- NbWTe4, sheet, +3% uniaxial strain along a shortest lattice vector: DFT-LDA in-plane transverse strain -0.691 %
- YLuRu₆C₄ in P6/mmm, (0001) plane strained biaxially by +0.75%: GGA-PBEsol DOS near EF (about ±0.4 eV) 0.458 states/eV per atom, strain energy 1.893 meV atom⁻¹, average of the two in-plane principal stresses (tension taken as positive) 3.642 GPa
- GaB₅N₄As₂ in Amm2, constrained to the GaB₅N₄P₂ lattice: DFT-LDA DOS near EF (about ±0.4 eV) 0.078 states/eV per atom
- Fe₅Pd in P3̄m1: GGA-PBE theoretical E_gap 0.00 eV
- zinc-blende SiGe in F-43m: GGA-PBE ρ 3.823 g/cc, average nearest-neighbor distance ⟨dNN⟩ 2.422 Å, unit-cell edge length a 5.593 Å, mean Si-site bond distance (CN = 4) 2.422 Å
- PbFe₂SnO₆ in P4/mmm: r2SCAN meta-GGA DOS near EF (about ±0.2 eV) 0.280 states/eV per atom, highest spin moment of any atom 3.174 Bohr magnetons
- W₂MoGeSi₅ in Cm, -1.5% uniaxial deformation along [001]: SevenNet-0 (machine-learned potential) volume per atom 13.9 A^3/atom
- Sn2SiGeO8 in Immm: LAK (remark: doubtful: it includes the strain energy of another functional's geometry) total-energy difference E − E(ordered Imm2) 1.578 meV atom⁻¹